Calculated properties

[hybrid DFT (HSE06)] Y2Ni4ZnAs3 (P-4m2): D(E) averaged from about 0.4 eV below to about 0.4 eV above E_F = 0.357 states/eV per atom
[r2SCAN+rVV10] MnAsSe4, freestanding sheet: D(E) averaged from about 0.4 eV below to about 0.4 eV above E_F = 0.286 states/eV per atom, spin polarisation in the vicinity of the Fermi level = 5.65 %, highest spin magnetic moment among all atomic sites = 3.127 μB
[DFT (r2SCAN)] La4Bi3Te (I4/mmm): unit-cell parameter a = 6.618 angstrom, c-axis lattice parameter = 13.24 angstrom
[SevenNet-l3i5 (machine-learned potential)] Ir2Ni10CuAu3 (Pmmm): transverse elastic wave velocity in the polycrystal = 2.176 km/s, θ_D from the mean sound velocity = 312.0 K
[hybrid DFT (HSE06)] CsHgBrI2 (P21/m), (100) surface, 7.8 Å film: theoretical E_g^dir = 3.684 eV
[DFT (PBEsol)] CaRuAsF (P4/nmm): formation energy per atom = -1.91 eV per atom
[DD-RSH-CAM] HfSiO4 (I41/amd), Fe incorporated on the Si sublattice (FeSi), 1 in 8: total spin magnetic moment of the cell = 4 μB, highest spin magnetic moment among all atomic sites = 3.881 μB
[hybrid DFT (HSE06)] Zr2PbC (P63/mmc), (11-20)-oriented surface, 8.4 Å film: theoretical band gap E_g = 0.00 eV
[DFT (r2SCAN)] Sr2ScNbO6 (P21/c), (010) surface, 11.4 Å film: theoretical band gap E_g = 3.33 eV
[vdW-DF] BaCaCdPAs (Cmc21), (110)-oriented surface, 12.7 Å film: electron affinity = 1.61 eV
[DFT (PBEsol)] Ag5Sn (Cmmm), (010)-oriented surface, 6.0 Å film (remark: doubtful): E_vac − E_F = 4.28 eV
[DFT (PBEsol)] NpCo2 (Fd-3m), Au incorporated on the Co sublattice (AuCo), 1 in 16: relative variation of the volume per atom = 3.910 %
[DFT (PBEsol)] BaMnS2O8 (P321), neutral Li at an interstitial site (Li_i), 36-atom cell, from the pure elements: formation enthalpy = 0.24 eV
[hybrid DFT (HSE06)] AgIn3As2S2 (P-4m2): theoretical largest spacing between adjacent energy levels near the Fermi level = 0.677 eV, theoretical energy of the lowest unoccupied state relative to the highest occupied state = 0.677 eV
[DFT (r2SCAN)] MnCoP6 (C2/m), neutral P self-interstitial (P_i), 32-atom cell: greatest distance moved by any host atom = 0.621 angstrom
[hybrid DFT (HSE06)] Sc3PdNi2 (P4/mmm), (110)-oriented surface, 6.7 Å film: D(E) averaged from about 0.2 eV below to about 0.2 eV above E_F = 0.558 states/eV per atom
[DFT-LDA] TiNbO4 (Pmma), (100)-oriented surface, 3.9 Å film (remark: doubtful): E_vac − E_F = 4.16 eV
[rev-vdW-DF2] MgHg2O3 (P1): formation energy per atom = -1.14 eV per atom
[hybrid DFT (HSE06)] YSc2PtGa3Ge2 (Amm2), (010) surface, 11.9 Å film: theoretical band gap E_g = 0.00 eV
[DFT-LDA] Rh4Pt5, (110) slab, about 12 Å thick ({100} on the underlying cubic axes), with Ni for the outermost Pt: E_vac − E_F = 4.93 eV
[HISS] RhPdAs, (10-10) film, about 11 Å thick (on the ordered crystal's own axes), with Ni for the outermost Pd: D(E) averaged from about 0.2 eV below to about 0.2 eV above E_F = 0.170 states/eV per atom
[AM05] Ge3Si6C (Imm2), neutral Ge vacancy (VGe) (site 3 of 3), 50-atom cell (remark: doubtful: the average over energy may be far from the value at the Fermi level itself, and can even change the other way): D(E) averaged from about 0.4 eV below to about 0.4 eV above E_F = 0.080 states/eV per atom
[SevenNet-0 (machine-learned potential)] Y3ScO (Pm-3m), neutral Sc vacancy (VSc), 35-atom cell, from the pure elements: formation enthalpy = 0.39 eV
[DFT (PBEsol)] KPbF2Br (Cmcm), (100)-oriented surface, 5.9 Å film: VBM depth below vacuum = 6.42 eV
[hybrid DFT (HSE06)] SrAg2Bi2 (P4/nmm): theoretical band gap E_g = 0.00 eV
[hybrid DFT (HSE06)] SnBiSbTe4, sheet: VBM depth below vacuum = 5.22 eV
[DFT (PBEsol)] Nb2O2F3 (C2/c), Cl substituting for O, 1 in 8: D(E) averaged from about 0.4 eV below to about 0.4 eV above E_F = 0.356 states/eV per atom
[r2SCAN+D3(BJ)] Ge3AsP2 (C2/m), sheet, 1 layer: electron affinity = 3.82 eV
[DFT (PBEsol)] In4NPAs2 (P-42m), neutral As vacancy, 32-atom cell, from the pure elements: formation enthalpy = 1.33 eV
[hybrid DFT (HSE06)] Ba2Sr6Au (Fm-3m), (111) surface, 7.0 Å film: theoretical band gap E_g = 0.00 eV
[r2SCAN+rVV10] α-GeSe (Pnma), C substituting for Se, 1 in 16: substitutional energy = 3.90 eV
[revM06] In6ReO12 (R-3), neutral H at an interstitial site (H_i), 38-atom cell (remark: doubtful): theoretical largest spacing between adjacent energy levels near the Fermi level = 3.687 eV